DFT results

adsorbate-free Cu(111), surface Cu atom (bonded to H and 9 Cu; level with the adsorbate-free surface's top heavy atom; one of 3 alike) beside reacted HI (split into I (on Cu) and H (on Cu)), adsorbed at an areal density of 1.14/nm² by r2SCAN+rVV10 (remark: other products may be lower) => interatomic distance between bonded Cu and H atoms 1.73 Å, smallest bonded Cu–Cu distance 2.49 Å, longest Cu–Cu bond length 2.56 Å